First-principles data

Formula & Case & Theory & Remark & Result \\
\hline
heterostructure of monolayer SnSe2 on polar monolayer CuInP2Se6 & √3×√3-on-1×1 heterostructure, rotation angle θ = 30°, misfit strain in the polar layer, which is polarized toward the SnSe2 on its Cu-containing side & HSE06 on r²SCAN+rVV10 geometries & not checked against measurements & valence-band offset ΔEv (SnSe2 minus polar layer) -0.280 eV; SnSe2 VB edge position relative to E_vac below the polar layer -6.842 eV; conduction band edge difference (SnSe2 minus polar layer) -0.389 eV; conduction band edge Ec of SnSe2 with respect to the vacuum level beneath the polar layer -5.307 eV \\
stack of HfO2/nitrided SiO2 on Si(001) & interface 2, the first interface of SiO2 with HfO2 & r2SCAN meta-GGA & one small model of the interface; the same calculation in HSE06 missed its lab check & VBO, E_VBM(a-SiO2) − E_VBM(a-HfO2) -0.24 eV; conduction band offset (CBO) of amorphous HfO2 relative to amorphous SiO2, positive if the HfO2 CBM is higher -1.68 eV \\
stack of SiO2 on relaxed Si0.75Ge0.25(001) & at interface 2 & r2SCAN meta-GGA & one small model of the interface; the alloy is an ordered stand-in; the same calculation in HSE06 missed its lab check & ΔEV = EV(Si0.75Ge0.25) − EV(a-SiO2) 3.42 eV; ΔEC = EC(a-SiO2) − EC(Si0.75Ge0.25) 2.28 eV \\
ZrO2/SiO2 bilayer on Si(001) & interface 1, the upper (001) face of Si against SiO2 & TASK & one small model of the interface; the same calculation in HSE06 missed its lab check & valence band discontinuity, Ev(Si) − Ev(amorphous SiO2) 3.74 eV; E_CBM(a-SiO2) − E_CBM(Si) 3.75 eV \\
stack of SiO2 on Si(001) (model 3) & at interface 2 & HISS & one small model of the interface; the same calculation in HSE06 missed its lab check & valence band discontinuity, Ev(Si) − Ev(amorphous SiO2) 4.64 eV; E_CBM(a-SiO2) − E_CBM(Si) 2.49 eV \\
stack of SiO2 on the polar faces of GaN & interface 2: SiO2/GaN(000-1), N-face GaN & HSE06 hybrid DFT & one small model of the interface; this method missed its lab check & ΔEV = EV(GaN) − EV(a-SiO2) 1.05 eV; ΔEC = EC(a-SiO2) − EC(GaN) 3.21 eV \\
stack of h-BN on monolayer WSe2 & at interface 1 & r²SCAN+rVV10 & the same calculation in HSE06 missed its lab check & valence band offset (VBM of monolayer WSe2 less that of h-BN) 1.12 eV; conduction band offset (CBM of h-BN less that of monolayer WSe2) 2.21 eV \\
BN/In2Te3 heterobilayer with polar α-In2Se3-type In2Te3 & √3×√3 on 1×1 cells, rotated by 30°, the polar layer strained to fit, the polar layer's dipole away from BN, which lies on its sixfold side & rev-vdW-DF2 & not checked against measurements & valence-band offset ΔEv (BN minus polar layer) -0.653 eV; BN VB edge position relative to E_vac below the polar layer -5.445 eV; conduction band edge difference (BN minus polar layer) 3.403 eV; conduction band edge Ec of BN with respect to the vacuum level beneath the polar layer -0.776 eV \\
layer stack of Si3N4 on the (001) surface of silicon & at interface 2 & HSE06 hybrid DFT & one small model of the interface; this method missed its lab check & valence band discontinuity, Ev(Si) − Ev(amorphous Si3N4) 1.43 eV; E_CBM(a-Si3N4) − E_CBM(Si) 1.88 eV \\
ZrSe2/In2S3 heterobilayer with polar α-In2Se3-type In2S3 & commensurate 1×1/1×1 heterobilayer, strain applied to the polar layer, whose dipole points at ZrSe2 on its 4-fold coordinated face & rev-vdW-DF2 with spin-orbit coupling & not checked against measurements & valence-band offset ΔEv (ZrSe2 minus polar layer) -0.080 eV; ZrSe2 VB edge position relative to E_vac below the polar layer -7.056 eV; conduction band edge Ec of ZrSe2 with respect to the vacuum level beneath the polar layer -6.811 eV \\
layer stack of Si4O5N2 on the (001) surface of silicon & at interface 2 & TASK & one small model of the interface; the same calculation in HSE06 missed its lab check & valence band discontinuity, Ev(Si) − Ev(amorphous Si4O5N2) 2.14 eV; E_CBM(a-Si4O5N2) − E_CBM(Si) 3.48 eV \\
a stack of Si3N4 on the polar faces of Al0.25Ga0.75N & interface 1, the metal face, (0001), of Al0.25Ga0.75N against Si3N4 & r2SCAN meta-GGA & one small model of the interface; the same calculation in HSE06 missed its lab check & ΔEV = EV(Al0.25Ga0.75N) − EV(a-Si3N4) -0.79 eV; ΔEC = EC(a-Si3N4) − EC(Al0.25Ga0.75N) 1.44 eV \\